Simulation summary

Task: estimate the r²SCAN+rVV10 result for a surface Ru atom (bonded to 6 Al and 4 Ru, and to C and O of the adsorbate; 0.1 Å above the adsorbate-free surface's top heavy atom) beside reacted HCOOH (split into CHO2 (on Al and Ru) and H (on Ru)) on bare RuAl (110) substrate (θ = 1.00 nm⁻²) (remark: other products may be lower).
Answer: shortest bond length Ru-Al 2.52 Å, longest bond length Ru-Al 2.70 Å, shortest bond length Ru-Ru 2.89 Å, longest bond length Ru-Ru 3.09 Å, bond length Ru-C (to the adsorbate) 2.29 Å and bond length Ru-O (to the adsorbate) 2.31 Å